Simulation summary

Al4 As4 Ga1 In1 Sb2 [Cm] / PW91 (remark: doubtful: it includes the strain energy of another functional's geometry) / mixing energy relative to GaAl2As2Sb and InAl2As2Sb in the Imm2 structure: 3.779 meV per atom